Simulation summary

| compound | case | theory | remark | result |
|---|---|---|---|---|
| monoclinic Hf0.5Zr0.5O2 (P21/c) alloyed with Ba and W at 3.12% and 3.12% of the metal sites, respectively | fully relaxed Hf15Zr15BaWO64 supercell, one special quasi-random structure | r2SCAN+rVV10 | - | εr^S (static, mean) 20.0; lowest principal clamped static permittivity ε^S 16.2; middle principal static relative permittivity at fixed strain 21.0; largest principal static dielectric constant at fixed strain 22.7 |
| anatase TiO2 co-doped with 1 Er on Ti and 1 F on O sites per 16 formula units | lowest-energy arrangement found, σ = 0, space group Pm, anatase reference axes with a ≤ b, monodomain at 0 K, constant strain | r2SCAN+rVV10 with PBEsol's Born charges and ε∞ | this method missed its lab check; functionals disagree over twofold along one direction; functionals disagree on whether it's polar; the cell is polar, so this may be a frozen ferroelectric's response | directionally averaged static relative permittivity εr 48.8; static dielectric tensor component εaa 50.4; static κ along the b axis 69.7; static dielectric constant along c 26.2 |
| monoclinic P21/c polymorph of HfO2 doped with lanthanum (6.25% of metal sites, each cation plane normal to the polar phase's b axis filled before the adjacent one is started) and compensated by oxygen vacancies (1.56% of oxygen sites) | relaxed lattice, Hf30La2O63 simulation cell | GGA-PBEsol | - | εr^S (static, mean) 19.1; lowest principal clamped static permittivity ε^S 16.0; middle principal static relative permittivity at fixed strain 20.0; largest principal static dielectric constant at fixed strain 21.3 |
| monoclinic (P21/c) Hf0.5Zr0.5O2 with Ho on 18.8% of the cation sites and compensating vacancies on 4.69% of the O sites | stress-free, one quasi-random Hf13Zr13Ho6O61 cell | GGA-PBEsol | - | εr^S (static, mean) 18.5; lowest principal clamped static permittivity ε^S 16.3; middle principal static relative permittivity at fixed strain 19.0; largest principal static dielectric constant at fixed strain 20.1 |
| polar orthorhombic (Pca21) Hf0.5Zr0.5O2 with Gd on 6.25% of the cation sites, Ge on 3.12% of the cation sites and compensating vacancies on 1.56% of the O sites | stress-free, one quasi-random Zr15Hf14Gd2GeO63 cell | DFT-LDA | - | εr^S (static, mean) 25.1; clamped static relative permittivity along a (long axis) 21.2; static dielectric constant along b at fixed strain 26.3; εcc(0) at fixed strain, c being the polar axis 27.7 |
| BaZrO3 (perovskite, 8 f.u.) with Nb-for-Zr substitution (×2) and Ba vacancy (×1) | lowest-energy arrangement found, stress-free, space group R-3m, pseudocubic axes with a ≤ b ≤ c, single domain at 0 K, clamped strain | GGA-PBEsol | the same calculation in r2SCAN+rVV10 missed its lab check | directionally averaged static relative permittivity εr 101; static dielectric tensor component εaa 101; static κ along the b axis 101; static dielectric constant along c 101 |
| Be-doped rock-salt CaO (8 Be replacing Ca in 16 formula units) | one special quasirandom structure, stress-free geometry, space group P1, pseudocubic a ≤ b ≤ c, mechanically clamped single domain at 0 K | GGA-PBEsol | the same calculation in r2SCAN+rVV10 missed its lab check; the rock-salt cell is probably only metastable; the rock-salt cell is partly reconstructed | directionally averaged static relative permittivity εr 10.7; static dielectric tensor component εaa 9.23; static κ along the b axis 10.4; static dielectric constant along c 12.5 |
| P42/nmc tetragonal ZrO2, Sc on 12.5% of cation sites, compensating O vacancies on 3.12% of O sites | coherent with the (111) plane of the polar phase at -2% biaxial strain, in its own most stable orientation, one SQS supercell (Zr28Sc4O62) | DFT-LDA | the same calculation in r2SCAN+rVV10 missed its lab check | εr^S (static, mean) 31.5; out-of-plane static dielectric constant (constant strain, fourfold axis ~55° from the surface normal) 33.4; lowest principal clamped static permittivity ε^S 23.0; middle principal static relative permittivity at fixed strain 35.2; largest principal static dielectric constant at fixed strain 36.4 |
| monoclinic Hf0.5Zr0.5O2 (P21/c) alloyed with Sc and V at 9.38% and 9.38% of the metal sites, respectively | fully relaxed Hf13Zr13Sc3V3O64 supercell, one special quasi-random structure | r2SCAN+rVV10 | - | εr^S (static, mean) 22.2; lowest principal clamped static permittivity ε^S 16.9; middle principal static relative permittivity at fixed strain 23.6; largest principal static dielectric constant at fixed strain 26.0 |
| rock-salt MgO with 1 Nb for Mg and 3 Li for Mg in 16 formula units | lowest arrangement found, stress-free, space group Fmm2, pseudocubic axes a ≤ b ≤ c, single domain at 0 K and fixed strain | DFT-LDA | the same calculation in r2SCAN+rVV10 missed its lab check; r2SCAN+rVV10 misses the rise in permittivity seen in real (Be,Mg)O films | directionally averaged static relative permittivity εr 13.1; static dielectric tensor component εaa 12.8; static κ along the b axis 13.2; static dielectric constant along c 13.2 |
| perovskite BaTiO3 with 1 Ba replaced by La and 1 Ti by Sc in a supercell of 8 formula units | 1 SQS cell, unstressed, sp. gr. R3m, apc ≤ bpc ≤ cpc, monodomain, 0 K, const. strain | GGA-PBEsol | the same calculation in r2SCAN+rVV10 missed its lab check; the cell is polar, so this may be a frozen ferroelectric's response | directionally averaged static relative permittivity εr 59.0; static dielectric tensor component εaa 59.0; static κ along the b axis 59.0; static dielectric constant along c 59.0 |
| polar orthorhombic (Pca21) ZrO2 with Na on 6.25% of the cation sites and compensating vacancies on 4.69% of the O sites | stress-free, one quasi-random Zr30Na2O61 cell | GGA-PBEsol | - | εr^S (static, mean) 26.3; clamped static relative permittivity along a (long axis) 23.0; static dielectric constant along b at fixed strain 26.8; εcc(0) at fixed strain, c being the polar axis 29.3 |
| Nb-doped KTaO3 perovskite (6 Nb replacing Ta per 8 f.u.) | single SQS supercell, relaxed to zero stress, Cm symmetry, pseudocubic lattice with a ≤ b ≤ c, monodomain at 0 K, strain clamped | DFT-LDA | the same calculation in r2SCAN+rVV10 missed its lab check; functionals disagree over twofold along one direction; the cell is polar, so this may be a frozen ferroelectric's response; one mode may be slightly unstable; the soft mode is very sensitive to the pseudopotentials | directionally averaged static relative permittivity εr 129; static dielectric tensor component εaa 155; static κ along the b axis 155; static dielectric constant along c 78.0 |
| P21/c monoclinic HfO2 in which S occupies 3.12% of the anion sites | relaxed lattice, Hf32O62S2 simulation cell | r²SCAN | - | εr^S (static, mean) 18.8; lowest principal clamped static permittivity ε^S 15.6; middle principal static relative permittivity at fixed strain 19.6; largest principal static dielectric constant at fixed strain 21.3 |
| m-phase Hf0.75Zr0.25O2 (P21/c) with a titanium content of 6.25% of all cations | fully relaxed Hf23Zr7Ti2O64 supercell, one special quasi-random structure | GGA-PBEsol | - | εr^S (static, mean) 19.9; lowest principal clamped static permittivity ε^S 16.0; middle principal static relative permittivity at fixed strain 20.6; largest principal static dielectric constant at fixed strain 23.1 |
| P42/nmc tetragonal Hf0.5Zr0.5O2, Na on 6.25% of cation sites, compensating O vacancies on 4.69% of O sites | fully relaxed Hf15Zr15Na2O61 supercell, one special quasi-random structure | r²SCAN | the same calculation in r2SCAN+rVV10 missed its lab check; the tetragonal cell is distorted, and is tetragonal only on average; linear only in small fields; the atoms moved further after the cell was relaxed, which leaves some stress | εr^S (static, mean) 26.8; lowest principal clamped static permittivity ε^S 23.7; middle principal static relative permittivity at fixed strain 27.5; largest principal static dielectric constant at fixed strain 29.2 |